At the r2SCAN level, an isolated [10-10] nanowire with a diameter of 1.49 nm, made of tungsten carbide (WC) (P-6m2, #187) (84-atom W42C42 repeat unit) (remark: magnetic here, unlike the bulk, perhaps spuriously) shows a mean change in bond length on relaxing from the ideal cut of -1.6 % and a largest distance between nuclei across the wire of 14.0 Å.
At the r2SCAN level, an isolated [0001] nanowire with a diameter of 0.82 nm, made of Pd2Al3 (P-3m1, #164) (17-atom Al10Pd7 repeat unit) shows a mean change in bond length on relaxing from the ideal cut of -1.7 % and a largest distance between nuclei across the wire of 7.1 Å.